First-principles data

- 30-micron zincblende BN film with a doping level of 2 x 10^15 cm^-3: VASP (mBJ) (remark: an upper limit) log10(J$_{tunnel}$) at V$_{BR}$ -20 A/cm²
- 0.8 um GeSi (dopant conc. 1E+16 cm-3): VASP (PBE) (remark: an upper limit) log10(J$_{tunnel}$) at V$_{BR}$ -20 A/cm²
- 20 µm of 2H-GaP, doped to 4e15 cm⁻³: VASP (PBE) (remark: an upper limit) log10(J$_{tunnel}$) at V$_{BR}$ -20 A/cm²
- 0.7-micron-thick GaAs with 1E15/cm³ doping: VASP (mBJ) (remark: an upper limit) log10(J$_{tunnel}$) at V$_{BR}$ -20 A/cm²
- 1.4 um Al$_3$GaAs$_4$ (dopant conc. 2E+16 cm-3): band-to-band tunnelling in the simulated diode, from HSE06-matched PBE bands (remark: an upper limit) log10(J$_{tunnel}$) at V$_{BR}$ -20 A/cm²
- 20-micron zincblende SiC film with a doping level of 7 x 10^15 cm^-3: VASP (PBE) (remark: an upper limit) log10(J$_{tunnel}$) at V$_{BR}$ -20 A/cm²
- 20 µm, 2 × 10¹⁵ cm⁻³ doped 4H-BP epilayer: Quantum ESPRESSO (PBE) (remark: an upper limit) log10(J$_{tunnel}$) at V$_{BR}$ -20 A/cm²
- 20-micron zincblende BN film with a doping level of 4 x 10^15 cm^-3: Band-to-band tunnelling model with HSE06 gap and PBE momentum matrix elements (remark: an upper limit) log10(J$_{tunnel}$) at V$_{BR}$ -20 A/cm²